Computed values

Task: estimate the r²SCAN result for Ni diffusion by exchange with a vacancy in IrSi (iridium monosilicide) in #62 (substitutional on the Ir site, paired with an Ir vacancy, b < a < c setting) (remark: not checked against measurements; an upper bound; activation energies built on it missed their lab check).
Answer: migration barrier (along [010]) 3.03 eV, upper bound on the migration barrier (within the (100) plane) 3.08 eV, upper bound on the migration barrier (in all three dimensions) 3.20 eV and top of the highest hop in which the guest moves (above the lowest guest-vacancy pair) 2.52 eV

Q: What does RPBE give for diffusion of the pair of substitutional Mn and a vacancy on Al sites along the Σ5 (310)[001] symmetric tilt grain boundary in CsCl-type IrAl (remark: not checked against measurements)?
A: The migration barrier (along [001]) is 1.10 eV.